Simulation summary

Within GGA-PBE, CeSi (cerium monosilicide) [Pnma] (-2% strain applied along the [010] axis) is found to have a longest center-to-vertex distance in the Ce coordination polyhedron of 3.228 Å and a strain averaged over the two transverse directions of 0.525 %.